Computed values

compound & system & method & remark & energy of the proposed path's top relative to the gas-phase reactant [eV] \\
\hline
decomposition of Si$_{3}$H$_{8}$* to SiH$_{3}$SiH$_{2}$SiH$_{2}$* + H* over silicon-terminated tetragonal WSi$_{2}$(112) with preadsorbed tungsten (18.5 atoms/nm²) & slab area 1.24 × 10⁻¹⁴ cm² per cell & RPBE//rev-vdW-DF2 & the layer is metastable; no saddle, as the path falls straight to the products; a reactant or product has no intact minimum; further bonds break past the saddle & -5.59 \\
SiFI3* → SiFI2* + I* on the Ni/Si-terminated NiSi(010) surface (lattice parameters b < a < c) & - & RPBE//rev-vdW-DF2 & it probably has a faster way to split; no saddle, as the path falls straight to the products; a reactant or product has no intact minimum & 0.29 \\
BH$_{3}$* → BH$_{2}$* + H* on Ir(211) already carrying 3.7 × 10¹⁴ B adatoms/cm² & slab area 1.09 × 10⁻¹⁴ cm² per cell & RPBE//rev-vdW-DF2 & no saddle was found on the path; the top lies below the separated reactants or products & -2.40 \\
elementary step O$_{3}$* ⟶ O$_{2}$* + O* on a Ru(10$\bar{1}$5) surface precovered with 4-isopropyltoluene at 0.6 nm⁻² & 1.69 nm² cell, cymene: p-cymene & RPBE//rev-vdW-DF2 & the search may have missed a lower arrangement of the layer; no saddle, as the path falls straight to the products; a reactant or product has no intact minimum & -2.78 \\
breakdown of I2 already adsorbed on mixed cobalt/silicon-terminated CoSi$_{2}$(110) into 2 adsorbed iodine atoms & - & rev-vdW-DF2 & this method missed its lab check; no saddle, as the path falls straight to the products; a reactant or product has no intact minimum & -1.23 \\
reaction Rh(C2H4)2(Cp)* → Rh(C2H4)2* + (Cp)* on Rh(211) precovered with 11.2 H per nm² & slab area 1.78 × 10⁻¹⁴ cm² per cell & r²SCAN+rVV10//rev-vdW-DF2 & the same calculation in rev-vdW-DF2 missed its lab check on clean surfaces' barriers; no saddle, as the path falls straight to the products; the slab's lower magnetic state isn't used & -2.76 \\
the reaction AlH(CH3)2* → Al(CH3)2* + H* on Al/Ir-terminated IrAl(110) precovered with 2.9 PF3 per nm² & 1.02 nm² cell & optB88-vdW//rev-vdW-DF2 & the same calculation in rev-vdW-DF2 missed its lab check on clean surfaces' barriers; no saddle, as the path falls straight to the products & -2.49 \\
reaction AlH2(Cp)* → AlH2* + (Cp)* on Al-terminated Ni2Al3(10-11) & - & optB88-vdW//rev-vdW-DF2 & the same calculation in rev-vdW-DF2 missed its lab check; an earlier saddle may be higher; no saddle was found on the path & -2.11 \\
the reaction Al(CH3)3* → Al(CH3)2* + CH3* on Al-terminated Al3Ti(110) precovered with 17.9 Ti per nm² & 1.4 nm² cell & r²SCAN+rVV10//rev-vdW-DF2 & the same calculation in rev-vdW-DF2 missed its lab check on clean surfaces' barriers; the surface itself rearranges; the program warned about an electronic state; no saddle was found on the path & -3.57 \\
dissociation of adsorbed MoOCl$_{4}$ into MoOCl$_{3}$* and Cl* on Si-terminated Mo$_{3}$Si(110) bearing 5.9 CH$_{3}$ per nm² & slab area 1.35 × 10⁻¹⁴ cm² per cell & r²SCAN+rVV10//rev-vdW-DF2 & the same calculation in rev-vdW-DF2 missed its lab check on clean surfaces' barriers; the layer rearranges into a higher form than its reference, and a lower one may exist; no saddle, and the path may rise further & -2.63 \\
reaction MoH2(EtCp)2* → MoH2(EtCp)* + (EtCp)* on Mo(110) precovered with 9.1 CO per nm² & slab area 1.75 × 10⁻¹⁴ cm² per cell & r²SCAN+rVV10//rev-vdW-DF2 & the same calculation in rev-vdW-DF2 missed its lab check on clean surfaces' barriers; the barrier may be far too high, as the path may not begin at the reactant's lowest pose; the barrier may be far too high, as the top wasn't joined to the reactant; no saddle, as the path falls straight to the products & -2.60 \\
the reaction SiH3CH3* → SiH2CH3* + H* on Si-terminated tetragonal MoSi2(112) precovered with 6.5 CH3 per nm² & 1.24 nm² cell & optB88-vdW//rev-vdW-DF2 & the same calculation in rev-vdW-DF2 missed its lab check on clean surfaces' barriers; the layer has a lower arrangement that the search missed; the barrier may be far too high, as the path may not begin at the reactant's lowest pose; the surface itself rearranges; counts from the reactant's rearranged layer; the top may be too high, as its layer is in a higher form than the reactant's; may include a further rebuilding of the surface; the barrier may be far too high, as the top wasn't joined to the reactant; no saddle, as the path falls straight to the products & 0.42 \\
reaction Sc(Me-amd)Cp2* → Sc(cyclo[CCHCHCHCH])(Me-amd)(Cp)* + H* on Al/Sc-terminated Al3Sc(111) precovered with 10.3 Sc per nm² & 2.03 nm² cell, Me-amd: N,N'-dimethylacetamidinate & optB88-vdW//rev-vdW-DF2 & the same calculation in rev-vdW-DF2 missed its lab check on clean surfaces' barriers; the barrier may be far too high, as the path may not begin at the reactant's lowest pose; the surface itself rearranges; the program warned about an electronic state; the barrier may be far too high, as the top wasn't joined to the reactant; no saddle, as the path falls straight to the products & -3.85 \\